DFT results

[transition-state theory on ωB97M-V//r²SCAN+rVV10] amorphous SiO2 with a methylated surface, used as a model of SiOCH, having 2.8 Si-CH3 and 1.4 OH per square nanometer, acetic acid adsorbed, slab cell with a surface area of 1.45 nm² (remark: not checked against measurements; a lower, reacted state exists; one patch of a glass that a learned potential made; the slab may have a lower form): Arrhenius activation energy for molecular desorption (250 °C) = 0.74 eV, log10 of the molecular desorption rate constant in s⁻¹ at 150 °C = 8.2, log10 of the molecular desorption rate constant in s⁻¹ at 250 °C = 9.9, log10 of the molecular desorption rate constant in s⁻¹ at 350 °C = 11.1, log10 of the molecular desorption rate constant in s⁻¹ at 450 °C = 11.9
[transition-state theory on r²SCAN+rVV10] β-Si3N4(0001) with 6.0 OH and 6.0 NH per nm², (cyclopentadienyl)tris(dimethylamido)hafnium adsorbed, 1.50 nm² cell (remark: not checked against measurements; the slab has a lower form): Arrhenius activation energy for molecular desorption (250 °C) = 0.64 eV, log10 A (s⁻¹), molecular desorption, 250 °C = 19.0, log10 of the molecular desorption rate constant in s⁻¹ at 150 °C = 11.3, log10 of the molecular desorption rate constant in s⁻¹ at 250 °C = 12.8
[transition-state theory on r²SCAN+rVV10] clean tungsten (110) surface, (cyclopentadienyl)tris(dimethylamido)hafnium adsorbed on a full inhibitor layer of bis(dimethylamino)dimethylsilane (bound by SiMe2(NMe2)2 → SiC4H12N* + C2H6N*; 1.3 per nm²), slab cell with a surface area of 1.48 nm² (remark: not checked against measurements; with estimated vibrations): Arrhenius activation energy for molecular desorption (250 °C) = 0.64 eV, log10 A (s⁻¹), molecular desorption, 250 °C = 19.1, log10 of the molecular desorption rate constant in s⁻¹ at 150 °C = 11.4, log10 of the molecular desorption rate constant in s⁻¹ at 250 °C = 12.9
[transition-state theory on r²SCAN+rVV10] TiN(111) + 1 ML O (next-layer N sites) + 1/3 ML H (on O), isopropoxodimethylaluminium adsorbed, slab cell with a surface area of 0.93 nm² (remark: not checked against measurements): Arrhenius activation energy for molecular desorption (250 °C) = 0.60 eV, log10 A (s⁻¹), molecular desorption, 250 °C = 17.9, log10 of the molecular desorption rate constant in s⁻¹ at 150 °C = 10.7, log10 of the molecular desorption rate constant in s⁻¹ at 250 °C = 12.1, log10 of the molecular desorption rate constant in s⁻¹ at 350 °C = 13.0
[transition-state theory on r²SCAN+rVV10] amorphous Al2O3 with 7.2 OH/nm², HfCl4 adsorbed on a full inhibitor layer of butylphosphonic acid (bound by BuPO3H2 + OH* → PC4H10O3* + H2O; 5.4 per nm²), less one molecule per cell,, slab cell with a surface area of 1.11 nm² (remark: not checked against measurements; it binds more strongly between the inhibitors; one patch of a glass that a learned potential made; rates may be too high at low temperature; the reference layer relaxed to a lower form; the slab has a lower form; with estimated vibrations): Arrhenius activation energy for molecular desorption (250 °C) = 0.86 eV, log10 A (s⁻¹), molecular desorption, 250 °C = 17.6, log10 of the molecular desorption rate constant in s⁻¹ at 150 °C = 7.2, log10 of the molecular desorption rate constant in s⁻¹ at 250 °C = 9.2, log10 of the molecular desorption rate constant in s⁻¹ at 350 °C = 10.6
[transition-state theory on r²SCAN+rVV10] amorphous TiO2 with 4.1 OH/nm², bis(ethylcyclopentadienyl)ruthenium adsorbed on a full inhibitor layer of acetic acid (bound by AcOH + OH* → C2H3O2* + H2O; 4.1 per nm²), less one molecule per cell,, slab cell with a surface area of 1.46 nm² (remark: not checked against measurements; one patch of a glass that a learned potential made; with estimated vibrations): Arrhenius activation energy for molecular desorption (250 °C) = 0.99 eV, log10 A (s⁻¹), molecular desorption, 250 °C = 18.2, log10 of the molecular desorption rate constant in s⁻¹ at 150 °C = 6.4, log10 of the molecular desorption rate constant in s⁻¹ at 250 °C = 8.7, log10 of the molecular desorption rate constant in s⁻¹ at 350 °C = 10.2
[transition-state theory on HSE06-D3(BJ)//r²SCAN+rVV10] bare Ge(100), with buckled dimers (p(2×2)), PCl3 adsorbed, 1.28 nm² cell (remark: not checked against measurements): Arrhenius activation energy for molecular desorption (250 °C) = 0.98 eV, log10 of the molecular desorption rate constant in s⁻¹ at 150 °C = 5.0, log10 of the molecular desorption rate constant in s⁻¹ at 250 °C = 7.2, log10 of the molecular desorption rate constant in s⁻¹ at 350 °C = 8.7, log10 of the molecular desorption rate constant in s⁻¹ at 450 °C = 9.8
[transition-state theory on rev-vdW-DF2//r²SCAN+rVV10] bare Ru(0001), bis(cyclopentadienyl)ruthenium adsorbed on a full inhibitor layer of butylphosphonic acid (bound by BuPO3H2 → PC4H10O3* + ½ H2; 5.7 per nm²), 1.57 nm² cell (remark: not checked against measurements; the reference layer relaxed to a lower form; with estimated vibrations): Arrhenius activation energy for molecular desorption (250 °C) = 0.49 eV, log10 of the molecular desorption rate constant in s⁻¹ at 150 °C = 10.4, log10 of the molecular desorption rate constant in s⁻¹ at 250 °C = 11.6, log10 of the molecular desorption rate constant in s⁻¹ at 350 °C = 12.3
[transition-state theory on optB88-vdW//r²SCAN+rVV10] bare Mo(110), MoCl5 adsorbed on a full inhibitor layer of methanesulfonic acid (bound by MeSO3H → CH3SO3* + ½ H2; 5.9 per nm²), less one molecule per cell,, 1.54 nm² cell (remark: not checked against measurements; each molecule is taken to wait as the bound ion; the adsorbed precursor is ionized, so this holds only at about one per cell; the reference layer relaxed to a lower form; with estimated vibrations): Arrhenius activation energy for molecular desorption (400 °C) = 2.54 eV, log10 of the molecular desorption rate constant in s⁻¹ at 250 °C = -7.7, log10 of the molecular desorption rate constant in s⁻¹ at 400 °C = -2.2, log10 of the molecular desorption rate constant in s⁻¹ at 550 °C = 1.3
[transition-state theory on rev-vdW-DF2//r²SCAN+rVV10] clean copper (111) surface, methoxo(methyl)bis(methylcyclopentadienyl)hafnium adsorbed on a full inhibitor layer of acetylacetone (enol) (bound by Hacac → C5H7O2* + ½ H2; 2.7 per nm²), less one molecule per cell,, slab cell with a surface area of 1.48 nm² (remark: not checked against measurements; with estimated vibrations): Arrhenius activation energy for molecular desorption (250 °C) = 0.85 eV, log10 of the molecular desorption rate constant in s⁻¹ at 150 °C = 8.5, log10 of the molecular desorption rate constant in s⁻¹ at 250 °C = 10.5, log10 of the molecular desorption rate constant in s⁻¹ at 350 °C = 11.8
[transition-state theory on r²SCAN+rVV10] clean platinum (111) surface, tricarbonyl(trimethylenemethane)ruthenium adsorbed on a full inhibitor layer of aniline (bound by aniline → aniline*; 1.8 per nm²), less one molecule per cell,, slab cell with a surface area of 1.67 nm² (remark: not checked against measurements; with estimated vibrations): Arrhenius activation energy for molecular desorption (250 °C) = 3.96 eV, log10 A (s⁻¹), molecular desorption, 250 °C = 18.9, log10 of the molecular desorption rate constant in s⁻¹ at 150 °C = -28.3, log10 of the molecular desorption rate constant in s⁻¹ at 250 °C = -19.3, log10 of the molecular desorption rate constant in s⁻¹ at 350 °C = -13.1
[transition-state theory on optB88-vdW//r²SCAN+rVV10] Cu2O(100) with 5.6 bridging OH per nm² (a model of copper's native oxide), aniline adsorbed, 1.43 nm² cell (remark: not checked against measurements): Arrhenius activation energy for molecular desorption (250 °C) = 0.80 eV, log10 of the molecular desorption rate constant in s⁻¹ at 150 °C = 7.9, log10 of the molecular desorption rate constant in s⁻¹ at 250 °C = 9.7, log10 of the molecular desorption rate constant in s⁻¹ at 350 °C = 10.9, log10 of the molecular desorption rate constant in s⁻¹ at 450 °C = 11.8